DFT results

Q: What does TASK give for SrZrO2Te (space group P4mm) (remark: doubtful)?
A: The hole eff. mass (directional harmonic avg.) is 0.822 m0.

Q: What does HSE06 give for Co2Zn2Ge (space group P-3m1)?
A: The D(E) averaged from about 0.2 eV below to about 0.2 eV above E_F is 0.371 states/eV per atom.

Task: estimate the SCAN+rVV10 result for ReVS3Te (space group P3m1).
Answer: volume per atom 19.7 A^3/atom

Task: estimate the PBEsol result for MoSnS2Te2 (space group C2) (remark: doubtful: it relaxed to a cell whose proportions differ from the given one's by over 8%).
Answer: volume per atom 33.9 A^3/atom